Within B3LYP-D4/C-PCM, the second transition state of water attack on the SiGe model cluster SiH2(GeH3)-GeH3 in aqueous solution (Si–Ge cleavage pathway) (2 further explicit waters, in pure water, direct path with no adduct; at this point: 2 H transfers) is found to have a Si-Ge bond distance (bond to the leaving group) of 4.254 Å and an imag. freq. (abs. value) of 849 cm^-1.
Within r2SCAN on HSE06 geometries, a Si-on-Hf antisite defect adjacent to N substituting for O in hafnon (hafnium(IV) silicate) (charge -2, spin 1/2, about C1 symmetry, nucleus: O with 1 Si at 1.60 Å and 1 Hf at 2.11 Å, 2.5 Å from the atom with the most spin) is found to have a ¹⁷O nuclear quadrupole coupling e²Qq/h of -2.33 MHz and an integrated spin magnetization in the atom's Voronoi volume of 0.051 electrons.